CdIn2SnO6 [R3], -1.5% uniaxial strain along [1-100] by r2SCAN meta-GGA → energy relative to the unstrained cell 1.653 meV/atom, uniaxial stress, positive in tension -2.741 GPa